BaCu2Ga [R-3m, rhombohedral] by DFT (r2SCAN) → electrons per atom (filled shells, Ga 4p) 3.2, band centre from the Fermi level (filled shells, Ga 4p) -2.37 eV
C11H11Fe2NO7S2 [P-1, triclinic] by r2SCAN+rVV10 → energy of formation -0.41 eV/atom